Calculated properties

Calculations on a Ti-for-Zr substitution (Ti_Zr) in ZrNbV4 in F-43m (substituted fraction x = 1/4) with LDA yield a D(E) averaged from about 0.4 eV below to about 0.4 eV above E_F of 1.552 states/eV per atom. With r²SCAN+SOC, we obtain for the (10-10) Sc3Ru2IrAl3 surface in P-62m (thickness t = 11.7 Å) a D(E) averaged from about 0.2 eV below to about 0.2 eV above E_F of 0.441 states/eV per atom. Calculations on Pb4CdTe5 in C2/m with vdW-DF (remark: doubtful: it includes the strain energy of another functional's geometry) yield an E_form of -0.40 eV/atom. Calculations on a neutral P vacancy (site 4 of 4) in InAl2P3 in R3 (48-atom cell) with vdW-DF2 yield a total spin moment per cell of 0.995 μ_B and a highest spin moment of any atom of 0.049 μ_B. Calculations on the (1 1 0) Hf3Mn2Fe surface in P4/mmm (thickness t = 8.8 Å) with HSE06 (remark: doubtful) yield a work function Φ of 4.35 eV. Calculations on an In-for-Cd substitution (In_Cd) in CdZn3Se3Te in R3m (substituted fraction x = 1/4) with PET-MAD-S 1.6 (machine-learned potential) yield a ΔE_sub of 0.46 eV. Calculations on Sn substituting for Si in CaLaGaSi in Amm2 (1 in 7) with LDA yield a D(E) averaged from about 0.4 eV below to about 0.4 eV above E_F of 0.554 states/eV per atom. Calculations on Fe substituting for Co (site 1 of 2) in Co3B2O6 in Pnnm (1 in 12) with HISS (remark: not the ground state; doubtful: the cell isn't fully relaxed) yield a calculated width of the largest electronic gap close to E_F of 4.492 eV, a calculated energy separation between the highest filled and lowest empty states of 4.492 eV, a total spin moment per cell of 37 μ_B and a highest spin moment of any atom of 3.604 μ_B. With r2SCAN, we obtain for a Pb-for-Al substitution (Pb_Al) in delafossite CuAlO2 in R-3m (substituted fraction x = 1/13) an a-axis length of 2.905 Å, a c-axis length of 16.98 Å, a mean dopant-site bond length (CN = 6) of 2.248 Å and a ΔV_atom/V_atom of 4.511 %. Calculations on ilmenite-type MgGeO3 in R-3 with r2SCAN yield an electron effective mass of 0.36 m_0. With PBEsol, we obtain for MnFePt2Ni8 in C2/m a D(E) averaged from about 0.4 eV below to about 0.4 eV above E_F of 1.128 states/eV per atom, an electron spin polarization in an energy window around E_F of -38.03 %, a G_H of 106.2 GPa, a polycrystalline Young's modulus (Hill) of 275.5 GPa, a frequency of the highest optical mode at Γ in the computed cell of 285.4 cm-1 and a highest spin moment of any atom of 3.247 μ_B. With r2SCAN, we obtain for a Mn-for-As substitution (Mn_As) in Cu3AsS4 in I-42m (substituted fraction x = 1/5) an a-axis length of 5.256 Å, a c-axis length of 10.46 Å, a mean dopant-site bond length (CN = 4) of 2.269 Å and a ΔV_atom/V_atom of -0.311 %. Calculations on the (001) surface of pyrite-type GeN2 in Pa-3 (7.0 Å film) with PBEsol yield a γ_surf of 1.84 J/m². With r2SCAN, we obtain for the (11-20) Cd2Zn3S2Te3 surface in R3m (thickness t = 8.4 Å) an EA of 3.69 eV. Calculations on FeCoAs4 in P2/m with PBEsol yield an a-axis length of 5.177 Å, a b of 2.922 Å and a c-axis length of 5.874 Å. Calculations on Y2SnTe4 in C2/m with HSE06 (remark: doubtful: it includes the strain energy of another functional's geometry) yield an E_form of -1.26 eV/atom. With r²SCAN+rVV10, we obtain for Bi2Sb2SeTe5 in Imm2 (remark: doubtful: it includes the strain energy of another functional's geometry) an E_form of -0.03 eV/atom. Calculations on HfPd2Au in P4/mmm with r²SCAN+SOC (remark: doubtful: it includes the strain energy of another functional's geometry) yield an E_form of -0.68 eV/atom. Calculations on Ti4Fe3Rh in P4/mmm with PBEsol yield a calculated electronic band gap of 0.00 eV. With PBEsol, we obtain for a Ca-for-La substitution (Ca_La) in LaPd2Sb2 in Cmme (substituted fraction x = 1/6) a ΔE_sub of 0.96 eV. Calculations on a Zn-for-Pd substitution (Zn_Pd) (11-fold site) in Ca2Pd6Ga in C2/m (substituted fraction x = 1/24) with HSEsol yield a D(E) averaged from about 0.4 eV below to about 0.4 eV above E_F of 0.256 states/eV per atom. With PBEsol, we obtain for Cs2MnCl4Br2 in I4/mmm an E_form of -1.46 eV/atom. With r²SCAN+SOC, we obtain for the (100) surface of MgHfBi in P4/nmm (4.3 Å film) a D(E) averaged from about 0.2 eV below to about 0.2 eV above E_F of 1.212 states/eV per atom. With r²SCAN+SOC, we obtain for SmRu2Ge2 in I4/mmm a D(E) averaged from about 0.2 eV below to about 0.2 eV above E_F of 1.100 states/eV per atom, a highest spin moment of any atom of 5.224 μ_B and a maximum magnitude of the site-projected orbital moment of 0.668 μ_B. With r2SCAN, we obtain for ScZr5Ru4 in P4/mmm a D(E) averaged from about 0.4 eV below to about 0.4 eV above E_F of 0.713 states/eV per atom. With MACE-MPA-0 (machine-learned potential), we obtain for a neutral Al vacancy (site 1 of 2) in Al2TaNbO8 in Cm (36-atom cell, from the pure elements) an E_form of 11.45 eV. With LDA, we obtain for neutral antisite P on the Cr sublattice (P_Cr) in CrPd5P in P4/mmm (28-atom simulation cell, with respect to the elemental phases) an E_form of -0.50 eV. Calculations on the (001) surface of TaNi in P4/nmm (17.3 Å film) with WC (remark: doubtful: it includes the strain energy of another functional's geometry) yield a γ_surf of 3.79 J/m². With HSE06, we obtain for the (1 0 1) Zr5Mo surface in P4/mmm (thickness t = 6.4 Å) a calculated electronic band gap of 0.00 eV. With r²SCAN+SOC, we obtain for a Br-for-S substitution (Br_S) (site 2 of 2) in Y4AgSeS2 in P2/m (substituted fraction x = 1/8) (remark: doubtful: it includes the strain energy of another functional's geometry) a ΔE_sub of 2.22 eV. Calculations on Ta substituting for Si (site 3 of 4) in HfSi2C3 in P3m1 (1 in 16) with r2SCAN yield a total spin moment per cell of 1 μ_B. With r²SCAN+D3(BJ)-ATM+SOC, we obtain for substitutional Sc (Sc_Ir) in Ir in I4/mmm (substituted fraction x = 1/36) a D(E) averaged from about 0.4 eV below to about 0.4 eV above E_F of 0.883 states/eV per atom.